{"compound": "Be3CoO4", "space_group": "Amm2", "method": "GGA-PBE", "remark": "not the ground state", "maximum local spin moment [μB]": 2.490}
{"compound": "Mg2CoGe2O7", "space_group": "P-421m", "method": "r²SCAN", "maximum local spin moment [μB]": 2.650}
{"compound": "MnZnSe2", "space_group": "R3m", "method": "r²SCAN", "remark": "not the ground state", "maximum local spin moment [μB]": 4.349}
{"compound": "Fe3CoSb8O16", "space_group": "C222", "method": "PBE+U", "maximum local spin moment [μB]": 3.740}
{"compound": "BaGdGa", "space_group": "Pnma", "method": "PBE+U", "maximum local spin moment [μB]": 7.020}
{"compound": "KGdSeTe", "space_group": "R3m", "system": "+0.75% biaxial strain in the (0001) plane", "method": "GGA-PBE", "maximum local spin moment [μB]": 6.762, "strain energy [meV atom⁻¹]": 0.651, "average in-plane stress (σxx + σyy)/2 (tensile > 0) [GPa]": 0.476}
{"compound": "IrAg3N", "space_group": "Pm-3m", "method": "GGA-PBE", "remark": "doubtful", "maximum local spin moment [μB]": 0.619}
{"compound": "BaNiBi", "space_group": "Pnma", "method": "GGA-PBE", "maximum local spin moment [μB]": 0.000}
{"compound": "PFeNi2O6", "space_group": "R3", "method": "r²SCAN", "maximum local spin moment [μB]": 1.631}
{"compound": "La3Co2Ga2", "space_group": "Pbcm", "method": "GGA-PBE", "maximum local spin moment [μB]": 0.000}
{"compound": "LiMn8O13", "space_group": "R-3", "method": "r²SCAN", "maximum local spin moment [μB]": 3.870}
{"compound": "NaCrP2S7", "space_group": "C2", "method": "LAK", "maximum local spin moment [μB]": 2.960}
{"compound": "γ-LiV2O5", "method": "optB88-vdW", "maximum local spin moment [μB]": 0.847}
{"compound": "MgMnTe2", "space_group": "P3m1", "method": "LDA", "maximum local spin moment [μB]": 4.209}
{"compound": "Lu5Fe2C7", "space_group": "Cmmm", "method": "GGA-PBE", "maximum local spin moment [μB]": 0.970}
{"compound": "Rb3NiCrO4", "space_group": "Cmcm", "method": "r²SCAN", "maximum local spin moment [μB]": 2.900}